DFT results

formula	symmetry	method	volume [Å³ per atom]
Pt5Zn	P4/mmm	PET-OMat-S (machine-learned potential)	15.3